Computed values

1. trigonal Rb₃Ag₂FeF₉ (No. 164): r2SCAN+U formation energy -2.4 eV/atom
2. Ni5RhSe12 (C2/m): r2SCAN+rVV10 calculated band gap 0.0 eV
3. hexagonal Rb₄P₂O₇ (No. 194): HSE06 calculated least direct gap 5.35 eV, calculated band gap with spin-orbit coupling 5.35 eV
4. tetragonal Sr₄Mg₃In (No. 123): r²SCAN unscreened plasma energy of free electrons 4.10 eV, least unscreened plasma energy over polarisations 3.66 eV, lowest plasmon 9.49 eV, plasmonic quality −ε1/ε2 at 633 nm 0.41, sunlight absorbed by an opaque piece 35 %, daylight through a 10 nm film 38 %
5. tetragonal Pd₁₅AlSn₄ (No. 123): r²SCAN electrons per atom (filled shells, Pd 4d) 9.3, band centre from the Fermi level (filled shells, Pd 4d) -2.69 eV, electrons per atom (filled shells, Al 3p) 1.9, band centre from the Fermi level (filled shells, Al 3p) -3.81 eV, electrons per atom (filled shells, Sn 5s) 1.4, band centre from the Fermi level (filled shells, Sn 5s) -7.45 eV
6. rhombohedral SrCeP₂ (No. 166): r2SCAN+rVV10 hole mass (in the ab plane) 1.2 m_e, hole mass (along c) 1.6 m_e
7. monoclinic In(TeO₃)Cl (No. 14): r2SCAN+rVV10 electrons per atom (filled shells, In 5s) 0.6, band centre from the valence band top (filled shells, In 5s) -5.53 eV, electrons per atom (filled shells, In 5p) 0.8, band centre from the valence band top (filled shells, In 5p) -3.57 eV, electrons per atom (filled shells, Te 5s) 1.4, band centre from the valence band top (filled shells, Te 5s) -7.94 eV
8. orthorhombic CaY₂S₃ (No. 71): r²SCAN states at the Fermi level 0.34 per eV per atom
9. RbEuSiS4 (P212121): r2SCAN+rVV10 states at the Fermi level 0.20 per eV per atom
10. orthorhombic RhPd₆Pt₅ (No. 71): r²SCAN states at Fermi level with spin-orbit coupling 1.42 per eV per atom
11. hexagonal ordered In₀.₂₅Ga₀.₇₅Se (No. 186): HSE06 calculated band gap 1.6 eV
12. tetragonal Y₅IrAg₄ (No. 123): r²SCAN unscreened plasma energy of free electrons 4.70 eV, least unscreened plasma energy over polarisations 4.36 eV, lowest plasmon 11.65 eV, plasmonic quality −ε1/ε2 at 633 nm 0.52, sunlight absorbed by an opaque piece 39 %, daylight through a 10 nm film 51 %
13. orthorhombic Mg₃Pt₄In₄ (No. 71): r²SCAN states at the Fermi level 0.36 per eV per atom
14. cubic ScCu₄In (No. 216): r²SCAN plasma frequency 1.37 eV, rms Fermi velocity 3.76 ×10⁵ m/s, resistivity times mean free path 117 ×10⁻¹⁶ Ω m²
15. Cs3HTe (Pm-3m): r2SCAN+rVV10 field gradient Vzz (Cs) -4.65 ×10²¹ V/m², field gradient's asymmetry (Cs) 0.00, quadrupole coupling size (Cs) 0.386 MHz, highest NQR line (Cs) 0.083 MHz, field gradient Vzz (H) 0.00 ×10²¹ V/m², field gradient Vzz (Te) 0.00 ×10²¹ V/m²
16. MgZnNiTi3O9 (P3): r2SCAN+U energy above hull 12 meV/atom, density 4.71 g/cm³
17. quaternary Heusler MnFeCoGa: r²SCAN mean Bader basin volume (Mn) 11.0 Å³, mean Bader basin volume (Fe) 12.2 Å³, mean Bader basin volume (Co) 12.6 Å³, mean Bader basin volume (Ga) 12.8 Å³
18. ScZrCu4Al2 (P4/mmm): r²SCAN (remark: metallic, and in good metals electrons carry most of the heat) bulk over shear modulus 2.19, longitudinal sound speed 5.78 km/s, transverse sound speed 3.08 km/s, mean sound speed 3.44 km/s, Debye temperature 418 K, minimum lattice thermal conductivity 1.1 W/(m K)
19. hexagonal Ba₃Sr₃Sb₂P₄ (No. 189): r2SCAN+rVV10 shear modulus 21.5 GPa, Young's modulus 54.8 GPa, Poisson ratio 0.28, density 4.30 g/cm³, hydrostatic bulk modulus 40.8 GPa, universal anisotropy index 0.09
20. GaVBr4 (C2/m): r2SCAN+U+rVV10 shifted to the HSE06 gap refractive index at long wavelengths 2.21, electronic permittivity 4.89, refractive index at 589 nm 2.51, birefringence at long wavelengths 0.123, birefringence at 589 nm 0.503, onset of direct absorption at 1 per μm 1.14 eV
21. orthorhombic SrLaRh₂Ga₄ (No. 38): r²SCAN mean Bader charge (Sr) 1.33 e, mean Bader charge (La) 1.44 e, mean Bader charge (Rh) -1.20 e, mean Bader charge (Ga) -0.10 e
22. cubic Sc₃Mg₅ (No. 229): r²SCAN permittivity at 633 nm (ε1) -8.0, permittivity at 633 nm (ε2) 14
23. monoclinic MnSnF₄ (No. 5): r2SCAN+U+rVV10 (remark: elastically unstable) density 4.60 g/cm³
24. rhombohedral CeEuP₂ (No. 166): r2SCAN+rVV10 magnetisation 0.81 T, spin polarisation at Fermi level 100 %